Calculated properties

| formula | system | theory | remark | enthalpy of solution at saturation [eV] | misfit volume ΔV [Å³ per solute atom] |
|---|---|---|---|---|---|
| delta-Ni₂Si | Te as a dilute alloying solute | DFT-r2SCAN | it replaces Si | 2.10 | 11.0 |